When an Ag-on-Mo substitution in α-molybdenum ditelluride is calculated with r2SCAN+rVV10 (remark: this charge state isn't settled), the distance from the Ag atom to its nearest neighbour, Te (charge +2) is 2.76 Å and the displacement of the Ag atom from the lattice site (charge +2) is 0.02 Å.